Computed values

compound & symmetry & functional & density [g/cm^3] & cohesive energy of the solid [eV per atom] & DOS at the Fermi level [per eV per atom] \\
\hline
Ac3AlN & Pm-3m, No. 221 & r2SCAN & 7.96 & 4.48 & 0.407 \\